Calculated properties

We ran PBEsol on HSE06 geometries on interstitial H (charge +1; 1.3 Å into the Si from the interface; nearest its centre are H at 0.0 Å, Si at 1.6 Å and Si at 1.6 Å) in a stack of Si4O5N2/Si(001) interface (remark: atoms' shifts narrowly missed their lab check; one small model of the interface) and found that its defect-induced Si 2p core-level binding energy shift (initial-state approximation, single atom at 3.3 Å from the defect centre, higher-valued of 2 groups there) is 0.49 eV, its defect-induced initial-state Si 2p core-level shift for one atom 3.4 Å from the defect center is 0.46 eV, its defect-induced initial-state Si 2p core-level shift for one atom 3.7 Å from the defect center is 0.46 eV, its initial-state ΔBE(O 1s) due to the defect (single atom, lower ΔBE of 2 site types 4.0 Å from defect center) is 0.27 eV, its defect-induced O 1s core-level binding energy shift (initial-state approximation, single atom at 4.0 Å from the defect centre, higher-valued of 2 groups there) is 0.37 eV and its defect-induced initial-state Si 2p core-level shift for one atom 4.0 Å from the defect center is 0.37 eV. When an O atom (bonded to 2 In and 1 Ga; to 3 In without the defect; 3.26 Å from the defect) at interstitial H (charge +1; as a hydroxyl; nearest metals Ga at 2.7 Å, Ga at 2.7 Å, In at 2.8 Å, In at 2.8 Å and In at 3.0 Å) in amorphous oxide with a metal composition of In:Ga:Zn = 4:1:1 is calculated with HSE06 on r²SCAN geometries (remark: such values missed their lab check; a learned potential made the glass; the sign means little, as η is near 1), the ¹⁷O quadrupole coupling C_Q (eQV_zz/h) is 3.10 MHz. We ran LC-ωPBE-D3(BJ)/SMD//B3LYP-D4 on H3O⁺-assisted cleavage of the Sc–O bond by HF in water for the ScCl2(H2O)-OSc(OH)2(H2O) cluster model of Sc2O3 (3 further explicit waters, etchant at 1 mol/L, its parts already together, a path on which the metal first binds the new group) (remark: this method missed its lab check; the change with temperature is unreliable; the metal has fewer neighbors than in many solids, so may react far more easily than its film; the metal may hold too few waters; ωB97M-V's barriers on metals are below measured ones; forms with a further bridge, which can be much lower, were left out) and found that its common logarithm of the transition-state theory (TST) rate per bond per second with 1 molar pre-associated etchant at 80 °C is 6.3. We ran HSE06 hybrid DFT on a Co interstitial (Co(i)) in 3R-MoS2 (R3m) (with the pure elements as reservoirs) (remark: a lower state may be missing; a hybrid suits this metal reservoir poorly; not checked against measurements) and found that its defect formation energy at the valence band maximum (q = +2) is -0.18 eV. We ran transition-state theory with Eckart tunneling on r²SCAN-D4//ωB97X-D3(BJ) on the gas-phase silylation Rh(Me-amd)(CO)2 + Si2H6 → Rh(SiH3)(CO)2 + SiH3N(C(CH3)(NCH3))(CH3) (Me-amd: N,N'-dimethylacetamidinate) (remark: not checked against measurements; another path may be far faster) and found that its log₁₀[k∞(100 °C)/(cm³ molec⁻¹ s⁻¹)] is -20.8, its log₁₀[k∞(200 °C)/(cm³ molec⁻¹ s⁻¹)] is -19.6, its log₁₀[k∞(300 °C)/(cm³ molec⁻¹ s⁻¹)] is -18.7 and its log₁₀[k∞(400 °C)/(cm³ molec⁻¹ s⁻¹)] is -18.1. When a Be–N defect pair (BeIn–NP) in zinc blende InP (charge +2, Cs symmetry, local vibrational mode: the highest of 9 found about its light atoms, shared by the defect's Be and N) is calculated with r2SCAN meta-GGA, the fraction of the mode's kinetic energy localized on the defect's N atom is 0.59, the fraction of the mode's kinetic energy localized on the defect's Be atom is 0.34, the fraction of the mode's kinetic energy on a P atom 1.62 Å from the defect's N atom is 0.07 and the vibration angle of the defect's N atom from a ⟨111⟩ direction is 13 deg. When an O atom (bonded to 2 In and 1 Ga; to 2 In and 2 Ga without the defect; 3.17 Å from the defect) at interstitial H (charge -1; as H on metal; nearest metals Ga at 1.5 Å, Ga at 2.7 Å, Ga at 2.8 Å, Ga at 3.2 Å and Zn at 3.3 Å) in low-density a-InGaZnO4 model with ρ = 5.53 g·cm⁻³ is calculated with r2SCAN meta-GGA (remark: not checked against measurements; a learned potential made the glass; usually not the lowest form at this charge; includes a lasting rearrangement of the glass; without the cell's charged background, about 0.2 eV higher per unit of positive charge; with the core hole its sign may differ), the initial-state O 1s core-level shift (CLS) from the mean O binding energy in the defect-free film is -0.28 eV and the O 1s binding energy shift in the initial-state approximation, relative to the same atom without the defect is -1.15 eV. We ran r²SCAN on HSE06 geometries on a C–H defect pair (C(N)–H(i)) in c-BN (charge -1, spin 1/2, about Cs symmetry, nucleus: N with 4 B at 1.55 to 1.56 Å, 3.61 Å from the atom with the most spin, mean of 2 alike) (remark: this charge is never the stable one) and found that its ¹⁴N NQCC is -0.28 MHz and its site spin magnetisation (Voronoi-cell integration) is 0.012 electrons.